Computed values

the aqueous oxidation of the Si-Sb bond of Si(OH)3-SbH2 (a cluster model of antimony-doped silicon) by peracetic acid, 3 further explicit waters, etchant at 1 mol/L, a third alternative to the lowest path found, multistep oxidation; r2SCAN-D4/SMD//B3LYP-D4 (remark: this method missed its lab check; rough, as a constrained structure stands in for a saddle); ΔG‡(25 °C, largest rise from reactants or any earlier minimum): 38.5 kJ mol⁻¹
monoclinic hafnia, sulfur–silicon complex (S_O–Si_Hf), charge +1, spin 1/2, on the O site with 4 Hf at a mean 2.20 Å, about C1 symmetry, nucleus: O with 1 Si at 1.76 Å and 2 Hf at 2.12 to 2.19 Å, 2.62 Å from the atom with the most spin; PBEsol on HSE06 geometries (remark: this charge is never the stable one); isotropic ¹⁷O hyperfine constant A_iso: -4.21 MHz; ¹⁷O anisotropic hfi parameter (A∥ − a)/2: -3.29 MHz; oxygen-17 quadrupole coupling constant (QCC): -3.37 MHz; net spin within the atom's Voronoi cell: 0.021 electrons
reaction Ni(acac)2* → Ni(acac)* + acac* on Al-terminated Ni2Al3(10-11), acac: acetylacetonate; harmonic transition-state theory on r2SCAN+rVV10//rev-vdW-DF2 (remark: the same calculation in rev-vdW-DF2 missed its lab check on barriers); log₁₀ of the forward rate constant k_f (s⁻¹) at 200 °C: 9.4; log₁₀ of the forward rate constant k_f (s⁻¹) at 300 °C: 9.9; log₁₀ of the forward rate constant k_f (s⁻¹) at 400 °C: 10.2; log₁₀(k_−1/s⁻¹), reverse step, per site with θ = 1 for each reacting adsorbate, T = 300 °C: -1.3; log10 of the reactive sticking coefficient at 300 °C: 0.0
low-density amorphous InGaZnO₄ (4.75 g/cm³), O atom (neighbours Ga at 1.77 Å (which has 4 O), Ga at 1.79 Å (4 O); 2.46 Å from the defect) at an O vacancy (charge 0; the missing O was bonded to 1 In, 2 Ga and 1 Zn; nearest metals Ga at 1.6 Å, In at 2.1 Å, Ga at 2.2 Å, Zn at 2.5 Å and Ga at 2.9 Å), convolved with a 1 eV broadening function, energies calibrated on the observed peak of ZnO; r2SCAN with a full core hole (remark: not checked against measurements; a learned potential made the glass); O K-edge absorption intensity at the top of peak 1 of 5 (as a cross section): 0.89 Mb; maximum cross-section σ_max of O K-edge absorption peak 2 of 5: 0.66 Mb; photoabsorption cross-section σ at the 3rd of 5 O K-edge peaks: 0.80 Mb; photoabsorption cross-section σ at O K-edge peak 4 of 5: 0.42 Mb; photoabsorption cross-section σ at O K-edge peak 5 of 5: 0.40 Mb
diamond cubic silicon, indium–tellurium complex (In_Si–Te_Si), net magnetization 0 μB (q = +1), 1 μB (q = 0); DD-r2SCAN (remark: depends on the cell's size; such values missed their lab check); reorganisation energy λ for q = +1, starting at the q = 0 equilibrium geometry: 0.04 eV; Huang–Rhys factor S for relaxation in charge state +1 from the geometry of charge state 0: 3.2; 1D effective phonon energy ħΩ, charge +1, +1/0 CCD: 14 meV; reorganisation energy λ for q = 0, starting at the q = +1 equilibrium geometry: 0.03 eV; Huang–Rhys factor S for relaxation in charge state 0 from the geometry of charge state +1: 2.7; 1D effective phonon energy ħΩ, charge 0, +1/0 CCD: 12 meV
*CH₂C(O)CHC(O)O + *O → *CHC(O)CHC(O)O + *OH on Rh(100); optB88-vdW//rev-vdW-DF2 (remark: the same calculation in rev-vdW-DF2 missed its lab check); reaction barrier referenced to the separately adsorbed reactants: 1.38 eV
cubic GaAs (gallium arsenide) [#216], substitutional Ga on the As site at the As core of the undissociated 60° dislocation, Burgers vector 1/2⟨110⟩, line along ⟨110⟩, glide plane (111), core structure: glide set, with a 5/7 ring and a single period, one defect per 16.0 Å of line; r²SCAN (remark: not checked against measurements); Fermi level above the bulk VBM at which the defect at the core changes between charge states +2 and +1: 0.21 eV; Fermi level above the bulk VBM at which the defect at the core changes between charge states +1 and 0: 0.44 eV; charge transition level ε(+1/0) in the bulk, relative to the VBM: 0.05 eV; charge transition level ε(0/-1) in the bulk, relative to the VBM: 0.21 eV; charge transition level ε(-1/-2) in the bulk, relative to the VBM: 0.52 eV
the reaction Al(CH3)ClF* → Al(CH3)F* + Cl* on Al/Ru-terminated RuAl(110); r2SCAN+rVV10//rev-vdW-DF2 (remark: this method puts whole depositions too far uphill; the slab's lower magnetic state isn't used); energy change of the surface reaction, each species adsorbed on its own: -0.07 eV
β-Si3N4 [P63/m], K on Si's site, charge -3, K relaxed off the site, like an interstitial beside a vacancy, no free-carrier scattering, averaged over directions; PBEsol (partly with r2SCAN force constants) + T-matrix and Boltzmann transport (remark: the same calculation in r2SCAN missed its lab check on dopants that give free carriers; the defect's scattering is probably a little low; rough, as it's largely extrapolated to long waves; this method makes the pure crystal's conductivity far too high; rough, as a distortion around the defect is nearly unstable); κ_L at 300 K with 1 × 10²¹ defects/cm³: 22.7 W m-1 K-1
otherwise hydrogen-terminated Ge(001) 2x1 surface, reaction GeCl3* + H* → GeCl2* + HCl(g) (elimination from an adsorbed fragment; the group's Cl leaves with the other site's H) at neighbouring atoms of two dimers in one row (Ge-GeCl3 and Ge-H), 2.56 nm² surface cell; RPBE//r2SCAN+rVV10 (remark: not checked against measurements; its electronic state is in doubt); activation energy barrier (E_a): 1.75 eV
β-Ga2O3 [C2/m], Sr on Ga's site, charge +1, spin 1, on the Ga site with 6 O at a mean 2.00 Å, about Cs symmetry, nucleus: Ga with 4 O at 1.81 to 1.89 Å, 1.89 Å from the atom with the most spin, mean of 2 alike; r2SCAN on HSE06 geometries (remark: a lower, rearranged state exists; the isotropic part lacks core polarization; in a test radical the isotropic part was over 25% off the all-electron value); A_iso(⁶⁹Ga): -31.8 MHz; axial hyperfine coupling constant b of ⁶⁹Ga (with A∥ = a + 2b): 0.64 MHz
wurtzite aluminum nitride, hafnium–titanium complex (Hf_Al–Ti_Al), charge 0, spin 1, about C1 symmetry, nucleus: Al with 4 N at 1.87 to 1.90 Å, 5.32 Å from the atom with the most spin; PBEsol on HSE06 geometries; ²⁷Al C_Q: -2.83 MHz; net spin within the atom's Voronoi cell: 0.007 electrons
P-site vacancy close to the Al₂O₃/InP(001) interface (In-terminated substrate), 7.9 Å into the InP from interface 2, the lower cation-terminated (001) face of InP against Al2O3, at a site bonded to 4 In; HSE (remark: one site in one model; this method missed its lab check; includes rebonding); 1D configuration coordinate offset ΔQ, charge states +1/-1: 16.1 amu^½ Å
B1 magnesium oxide, sodium–vacancy complex (Na_Mg–V_Mg), charge 0, spin 3/2, about Cs symmetry, nucleus: O with 5 Mg at 2.13 to 2.22 Å, 2.9 Å from the atom with the most spin; r2SCAN on HSE06 geometries; oxygen-17 quadrupole coupling constant (QCC): -10.6 MHz; net spin within the atom's Voronoi cell: 0.595 electrons
amorphous InZnO_x (In/Zn = 2/1), O atom (bonded to 3 In and 1 Zn; 3.87 Å from the defect) at an O vacancy (charge +2; the missing O was bonded to 4 In and 1 Zn; nearest metals Zn at 2.3 Å, In at 2.4 Å, In at 2.4 Å, In at 2.5 Å and In at 2.8 Å); r²SCAN (remark: not checked against measurements; a learned potential made the glass; includes a lasting rearrangement of the glass; without the cell's charged background, about 0.2 eV higher per unit of positive charge; with the core hole its sign may differ); initial-state contribution to the O 1s binding energy shift from the average over O atoms in the defect-free film: 0.69 eV; initial-state oxygen 1s core-electron binding energy minus that of the same atom without the defect: 0.51 eV
B_i point defect near the SiO₂-on-Si₃N₄ interface, 1.1 Å into the amorphous Si3N4 from interface 2, bonded to 1 N + 2 O at charge +3, bonded to 1 N + 1 O + 1 Si at charge -1; HSE (remark: one site in one model); total spin moment in charge state -1: 0.00 μB; shortest interatomic distance from the B atom to a bonded neighbour, O, charge state -1: 1.329 Å; IAO charge on the boron atom (q = -1): 0.13 e